Computed values

1. one Sb atom in Mo(100) (substitutional site, top surface layer): rev-vdW-DF2 height h of Sb above the top atoms of the bare surface 0.41 Å, Sb offset from the lattice site 0.47 Å, shortest Sb–Mo distance 2.93 Å, Bader charge of the antimony atom -0.37 e, greatest distance moved by a host atom 0.24 Å